[ωB97X-D3(BJ)] gaseous CaH⁻, singlet, anion of: calcium monohydride: Ca-H distance = 2.106 Å
[ωB97X-D3(BJ)] gaseous CaH2⁻, doublet, anion of: calcium dihydride: Ca-H distance (center to ligand) = 2.100 Å, H-Ca-H angle = 119 degrees